- fully passivated Si(100)-2×1 with one NH2 on each dimer atom along one side of the row and one H on each along the other, band of the Si-H stretch of SiH bonded to three Si (4 modes per cell), A_cell = 1.2 nm²: r2SCAN+rVV10 (remark: not checked against measurements; this method's intensities are noisy on Si and Ge, and weak ones by twofold or more) absolute IR intensity A per cell (E-field perpendicular to the surface) 81 km/mol
- ordered Hf0.5Zr0.5O2 in Pc, iron at the hafnium position (Fe_Hf), ordered alloy, lowest-energy configuration for each charge state: DD-r2SCAN (remark: the supercell may bias an open shell's anisotropy; not checked against measurements) lowest of the three principal elastic dipole components, charge -2, Fermi level pinned to the VBM (positive = lattice dilation) 0.4 eV, intermediate principal component of the defect elastic dipole in charge state -2, Fermi energy at the valence-band maximum, positive for a defect that expands the host 7.5 eV, highest elastic dipole principal value for the defect with charge -2, Fermi level at the top of the valence band (expansion positive) 8.1 eV
- the reaction C2H2* → CHC* + H* on Rh(111): RPBE//rev-vdW-DF2 (remark: not checked against measurements) ΔE_r (each adsorbed species calculated separately) 0.39 eV
- formation of the AsHBr⁺/H⁻ ion pair in electron collisions with free AsH2Br molecules: PBE0-D3(BJ)//ωB97X-D3(BJ) (remark: not checked against measurements) 0 K thermochemical limit for the reaction 11.06 eV
- amorphous In-Ga-Zn-O (In:Ga:Zn = 4:1:1), O atom (bonded to 2 In, 1 Ga and 1 Zn at 1.89 to 2.28 Å), sample 4, generated by quenching, no defect introduced: r2SCAN with semicore states (remark: such values missed their lab check; a learned potential made the glass) nuclear quadrupole coupling constant C_Q of ¹⁷O 3.43 MHz
- isolated neutral Br–Ba diatomic system, lowest-lying state found, measured from the free-atom dissociation limit: scalar-relativistic LDA (remark: not checked against measurements) interaction energy at a separation of 1.3 Å 78.21 eV, interaction energy at a separation of 1.4 Å 54.03 eV, interaction energy at a separation of 1.5 Å 36.96 eV, interaction energy at a separation of 1.6 Å 24.69 eV, interaction energy at a separation of 1.8 Å 9.734 eV, interaction energy at a separation of 2 Å 2.010 eV
- Si–N bond cleavage by aqueous NH2O⁻ in the silicon nitride cluster model Si(OH)3-NH2, with 3 extra explicit water molecules and 1 M etchant, via an associative route: PBE0-D3(BJ)/SMD//B3LYP-D4 (remark: this method missed its lab check) free energy of adduct intermediate IM3 with respect to the isolated reactants at 25 °C -10.1 kJ/mol, relative Gibbs energy of TS4 (Si-N bond breaking, 25 °C, separated reactants set to zero) -3.9 kJ/mol, G_rel of the product complex (25 °C, reference: infinitely separated reactants) -49.7 kJ/mol
- rutile TiO2 with 2 Ti replaced by Gd and 1 oxygen vacancy in a supercell of 8 formula units, lowest-energy configuration found, relaxed to zero stress, space group C2, ideal rutile axes with a ≤ b, single domain at 0 K and constant strain: r2SCAN+rVV10 with PBEsol's Born charges and ε∞ (remark: this method missed its lab check; undoped rutile TiO2 comes out much too soft) smallest eigenvalue of the static dielectric tensor 13.9, middle principal value of the diagonalised static permittivity tensor 46.0, largest principal component of the total (electronic + ionic) static dielectric tensor 52.8
- clean (111) facet of Pt, reaction AcOH → C2H3O2* + H* (by C-H scission; AcOH = acetic acid), slab cell with a surface area of 1.07 nm²: r2SCAN+rVV10 (remark: not checked against measurements; its electronic state is in doubt) reaction energy to the adsorbed products relative to the separated reactants (annealed surface) -0.94 eV
- Si-doped polar orthorhombic (Pca2_1) ZrO2 with Si on 3.12% of the cation sites and uncompensated vacancies on 1.56% of the O sites, cell relaxed to zero stress, single Zr31SiO63 SQS, all units switched together via the tetragonal structure: LDA (remark: not checked against measurements) ΔE_sw (switching barrier) 29.8 meV per formula unit, energy offset of the reversed-polarization state from the starting state, without dopant migration 14.6 meV per formula unit, spontaneous polarisation along c, taken as half the switched charge 53.0 μC/cm²
- bare AlN(10-10) surface, Si atom (in SiH3; bonded to 3 H, and to N of the surface) of reacted SiH4 (split into SiH3 (on N) and H (on Al)), 1.08 nm⁻² coverage: PBEsol ΔSCF on r2SCAN+rVV10 geometries (remark: not checked against measurements; other products may be lower) E_B(Si 2p3/2) − E_B(Si 2p3/2 of Si bonded to 4 H in gas-phase SiH4) -0.88 eV
- dissociation of adsorbed CH3C(O)CC(CH)O into adsorbed CH2C(O)CC(CH)O and H on Mo(110): harmonic transition-state theory on rev-vdW-DF2 (remark: this method missed its lab check on barriers) log10 of the rate constant of the forward reaction in s⁻¹ at 200 °C 5.1, log10 of the rate constant of the forward reaction in s⁻¹ at 300 °C 6.4, log10 of the rate constant of the forward reaction in s⁻¹ at 400 °C 7.4, log10(k_rev/s⁻¹) at 300 °C, per site at unit coverages 5.4
- Li13Sn5 in P-3m1, r2SCAN-optimized geometry: PBEsol ⟨v_F⟩ 7.70 ×10⁵ m/s
- methyl-terminated OSG (SiCOH) with Me/Si ≈ 0.67 (Si27C18O45H54 cell), one Kr atom, lowest-energy interstitial site of one cell, centre 2.64 Å from the nearest pristine host atom, shortest contact with the host Kr···H 2.87 Å: rev-vdW-DF2 on r2SCAN+rVV10 geometries (remark: not checked against measurements; the glass is a bond-switching model) energy of solution from the gas phase (negative if energetically favourable) -0.10 eV
- an isolated pair of neutral Rb and I atoms, lowest electronic state found: scalar-relativistic r2SCAN energy gap between the two lowest electronic configurations found at 1 Å 0.65 eV, energy gap between the two lowest electronic configurations found at 1.1 Å 0.58 eV, energy gap between the two lowest electronic configurations found at 1.2 Å 0.07 eV, energy gap between the two lowest electronic configurations found at 1.3 Å 0.52 eV, energy gap between the two lowest electronic configurations found at 1.4 Å 0.17 eV, energy gap between the two lowest electronic configurations found at 1.5 Å 0.39 eV
- gaseous Mg(NMe2), name: (dimethylamido)magnesium: CCSD(T)//ωB97X-D3(BJ) (remark: not checked against measurements) vertical IP 7.06 eV, vertical electron affinity (VEA) 1.12 eV, EA_adiab 1.21 eV, anion vertical detachment energy 1.25 eV